When bcc Fe [Im-3m] is calculated with LAK, the magnetic moment per atom is 2.6 Bohr magnetons per atom. Experiment gives Fe (Im-3m) a saturation moment per atom of 2.22 μB (ground state). We ran DFT-PBE on FeCuCa2O4 [P4/mmm] ((001) in-plane biaxial strain of +3.6%) and found that its magnetic moment per atom is 0.4 Bohr magnetons per atom. When beta-Co is calculated with revTPSS, the magnetic moment per atom is 1.7 Bohr magnetons per atom. In experiments on Co (Fm-3m), the saturation moment per atom is 1.7 μB (fcc, approximate value). We ran DFT (r2SCAN) on GdRu2Pb2 [I4/mmm] and found that its magnetic moment per atom is 1.4 Bohr magnetons per atom.